Crystal & Space group & Case & Theory & Calculated direct band gap [eV] \\
\hline
CO2 & P42/mnm & at 6 GPa & rVV10 & 6.798 \\